DFT results

compound & case & theory & remark & adsorption energy difference from the bare surface (positive if weaker) [eV] \\
\hline
HCOO on chd-precovered Ru(0001) (1.3 chd/nm²) & 1.59 nm² cell, chd: 1,3-cyclohexadiene & optB88-vdW//rev-vdW-DF2 & the same calculation in rev-vdW-DF2 missed its lab check on clean surfaces; the search may have missed a lower arrangement of the layer; the clean surface's cell may differ in width & -0.07 \\